First-principles data

With ωB97M-V//ωB97X-D3(BJ), we obtain for gaseous PdOF (name: fluorooxopalladium) (remark: not checked against measurements) a vertical ionization energy of 11.16 eV, an adiabatic ionization energy of 11.05 eV, a vertical electron affinity of 2.90 eV, an adiabatic electron affinity of 2.98 eV and an anion vertical detachment energy of 3.06 eV. Calculations on gaseous Ru(NH2)2 (name: diamidoruthenium) with ωB97M-V//ωB97X-D3(BJ) (remark: not checked against measurements; a ground state's spin is unsure) yield a vertical ionization energy of 7.48 eV, an adiabatic ionization energy of 7.32 eV and a vertical electron affinity of 0.64 eV.